DFT results

the Ag1 In3 Sb2 Te2(001) surface (P-4m2, No. 115) was studied in HSE06, as a correction to r²SCAN+rVV10, where its HSE06 ionization potential of the most stable surface equals 5.07 eV and its E_vac − E_C (HSE06) equals 4.45 eV.